Computed values

DFT-r2SCAN gives orthorhombic Hf2ZrFeCu2Al3 [Amm2, No. 38] a 5d orbital population per Hf atom (occupied states) of 3.1, an occupied Hf 5d band center relative to the Fermi level of -2.04 eV, a 4d orbital population per Zr atom (occupied states) of 3.1, an occupied Zr 4d band center relative to the Fermi level of -1.88 eV, a 3d orbital population per Fe atom (occupied states) of 6.9 and an occupied Fe 3d band center relative to the Fermi level of -1.77 eV.

r2SCAN+rVV10 gives triclinic C26H26Cl4P2W [P-1, No. 2] a 5d orbital population per W atom (occupied states) of 4.5, a 2p orbital population per C atom (occupied states) of 3.1, a 3p orbital population per P atom (occupied states) of 2.9, a 1s orbital population per H atom (occupied states) of 0.7, a centroid of the occupied H 1s PDOS (E_VBM = 0) of -6.17 eV and a 3p orbital population per Cl atom (occupied states) of 5.4.